1. a-Al2O3 functionalized with OH at 7.2 groups/nm², surface Al atom (bonded to 4 O, and to N of the adsorbate; 1.7 Å below the adsorbate-free surface's top heavy atom) beside intact adsorbed SiMe3(NMe2), surface coverage 0.90 nm⁻²: r²SCAN ΔSCF on r²SCAN+rVV10 geometries (remark: its lab check passed, but had no case like this; one small patch, and a learned potential made the glass; the surface is metastable, as it has a lower form) Al 2p3/2 binding energy shift relative to the substrate peak 0.71 eV, initial-state contribution to the Al 2p3/2 core-level shift relative to the substrate peak 0.73 eV, final-state component of the Al 2p3/2 CLS (referenced to the substrate line) -0.02 eV